At the ωB97M-V//r²SCAN+rVV10 level, the reaction Al(OH)2* + F* → Al vacancy + AlF(OH)2(g) at a top Al atom (originally bonded to 6 F) on sixfold-coordinated site on the α-AlF<sub>3</sub> (01-12) surface (1.92 nm² cell) (remark: not checked against measurements) shows an energy required for desorption of the etch product of 6.27 eV. According to r2SCAN, an O atom (bonded to 3 Ga; 2.77 Å from the defect) at an O vacancy holding one H (charge +1; as H on metal; the missing O was bonded to 3 Ga; nearest metals Ga at 1.9 Å, Ga at 2.0 Å, Ga at 2.3 Å, Ga at 3.4 Å and Ga at 3.4 Å) in amorphous GaZnO_x (Ga/Zn = 5/1) (remark: not checked against measurements; a learned potential made the glass; without the cell's charged background, about 0.2 eV higher per unit of positive charge; with the core hole its sign may differ) has an O 1s binding energy shift without final-state effects, relative to the O average in the defect-free film of -0.54 eV and an initial-state O 1s core-level binding energy shift relative to the same atom in the defect-free structure of 0.03 eV.